First-principles data

According to r2SCAN+rVV10, Y$_{6}$IrAs$_{2}$ in P$\bar{6}$2m has a magnetisation of 0.18 T and a spin polarisation at Fermi level of 34 %. According to r2SCAN, Ni21Si2B6 in Fm-3m has a magnetisation of 0.055 T and a spin polarisation at Fermi level of -16 %. At the r2SCAN level, Pu$_{3}$AsO$_{3}$ in R$\bar{3}$ shows a magnetisation of 1.26 T and a spin polarisation at Fermi level of 100 %. At the r2SCAN level, TaCo3 in I4/mmm shows a magnetisation of 0.63 T and a spin polarisation at Fermi level of -60 %. At the r2SCAN level, Y$_{2}$Zr$_{2}$GaSb in I4mm shows a magnetisation of 0.21 T and a spin polarisation at Fermi level of -1 %. At the r2SCAN level, NaYb(CO$_{3}$)F$_{2}$ in Pnma shows a magnetisation of 0.12 T. According to r2SCAN, Rh$_{3}$Cu$_{5}$ in R$\bar{3}$m has a magnetisation of 0.11 T and a spin polarisation at Fermi level of -32 %. According to r2SCAN, Fe$_{6}$Ga$_{2}$B in P$\bar{6}$2m has a magnetisation of 1.68 T and a spin polarisation at Fermi level of -71 %. At the r2SCAN level, YFe$_{2}$Co$_{2}$ in I4/mmm shows a magnetisation of 1.19 T and a spin polarisation at Fermi level of -30 %. At the r2SCAN level, FeNi$_{2}$InN in P4/mmm shows a magnetisation of 0.46 T and a spin polarisation at Fermi level of -8 %. According to r2SCAN+U, Pb$_{2}$MnUO$_{6}$ in C2/m has a magnetisation of 0.40 T. According to r2SCAN+U, Ni2MnV3(PO4)6 in P1 has a magnetisation of 0.33 T.